{"compound": "GaN", "system": "Ga-site Li next to Ga-site Sc (Li_Ga–Sc_Ga), charge 0, spin 1, about Cs symmetry, nucleus: N with 3 Ga at 1.94 to 1.96 Å and 1 Li at 2.22 Å, with the most spin, mean of 2 alike", "method": "HSE06", "isotropic ¹⁴N hyperfine coupling a [MHz]": 13.1, "axial ¹⁴N hyperfine coupling b (A∥ = a + 2b) [MHz]": 17.6, "quadrupole coupling eQVzz/h of ¹⁴N [MHz]": 4.24, "field-gradient asymmetry η": 0.02, "net spin on the atom (in its Voronoi cell) [electrons]": 0.755, "net s spin on the atom (in its PAW sphere) [electrons]": 0.019}
{"compound": "AlN", "system": "Al-site Pd (Pd_Al), charge -2, spin 1/2, about Cs symmetry, nucleus: N with 3 Al at 1.79 to 1.82 Å and 1 Pd at 2.20 Å, 2.2 Å from the atom with the most spin, mean of 2 alike", "method": "DD-PBE0 on HSE06 geometries", "isotropic ¹⁴N hyperfine coupling a [MHz]": 3.78, "axial ¹⁴N hyperfine coupling b (A∥ = a + 2b) [MHz]": 2.70, "quadrupole coupling eQVzz/h of ¹⁴N [MHz]": 0.94, "net spin on the atom (in its Voronoi cell) [electrons]": 0.049}